Calculated properties

Calculations on Au2IBr in I4_1md, tetragonal with PBE+D3(BJ) yield a hole mass (harmonic mean over directions) of 0.917 m_e.
Calculations on Al2LuLaO6 in R32, rhombohedral with GGA-PBEsol yield a hole mass (harmonic mean over directions) of 0.913 m_e.
Calculations on alpha-LiBO2 (at 6 GPa) with PW91 (remark: doubtful) yield a hole mass (harmonic mean over directions) of 2.490 m_e.
Calculations on Ta2O5 in C2/m (+2% biaxial strain in the (100) plane, other dimensions held) with GGA-PBE yield a hole mass (harmonic mean over directions) of 1.330 m_e, an energy relative to the unstrained cell of 7.414 meV/atom and a mean in-plane stress, positive in tension of 3.414 GPa.
Calculations on a sheet of ZrPI (+2% biaxial strain in its plane) with r2SCAN meta-GGA yield a hole mass (harmonic mean over directions) of 2.309 m_e, an energy relative to the unstrained cell of 7.590 meV/atom and a mean in-plane stress, positive in tension of 1.320 N/m.
Calculations on NaLi3H4 in Pmmm (+1.5% biaxial strain in the (100) plane, other dimensions held) with mBJ (remark: doubtful) yield a hole mass (harmonic mean over directions) of 1.642 m_e.
Calculations on ZrGeSi2O8 in P3m1, trigonal (on the lattice of TiGeSi2O8) with AM05 yield a hole mass (harmonic mean over directions) of 1.984 m_e.
Calculations on a sheet of MoS2 with GGA-PBEsol yield a hole mass (harmonic mean over directions) of 0.568 m_e.